Calculated properties

## Si(111), with one H on each top Si atom, ordered monolayer of the alkene C13H24 (Si-H* + R-CH=CH2 → Si-CH2CH2R*, R = undec-10-enyl), 3.13 molecules per nm², 2 per cell
rev-vdW-DF2 results
no. of gauche bonds in tails: 0 per cell
avg. no. of bonds to substrate: 1 per molecule
average C(molecule)–Si(surface) bond distance: 1.92 Å

## unmodified tantalum (110), ordered monolayer of the carboxylic acid C12H24O2 (R-COOH → RCOO* + ½ H2, R = undecyl), 5.21 × 10¹⁴ molecules/cm², 2 per cell
rev-vdW-DF2 results
remark: a carboxylate has bent over, and binds through its carbon too
no. of gauche bonds in tails: 0 per cell
avg. no. of bonds to substrate: 8 per molecule
average O(molecule)–Ta(surface) bond distance: 2.25 Å
average C(molecule)–Ta(surface) bond distance: 2.54 Å

## bare Ag(111), ordered monolayer of the sulfonic acid C10H5F17O3S (R-SO3H → RSO3* + ½ H2, R = 1H,1H,2H,2H-perfluorodecyl), 2.78 molecules per nm², 1 per cell
rev-vdW-DF2 results
no. of gauche bonds in tails: 0 per cell
avg. no. of bonds to substrate: 3 per molecule
average O(molecule)–Ag(surface) bond distance: 2.37 Å

## bare wurtzite ZnO(10-10), ordered monolayer of the alcohol C18H38O (R-OH → RO* + H*, R = octadecyl, H* on a surface anion), 2.98 molecules per nm², 1 per cell
rev-vdW-DF2 results
no. of gauche bonds in tails: 0 per cell
avg. no. of bonds to substrate: 1 per molecule
O(molecule)–Zn(surface) bond length: 1.94 Å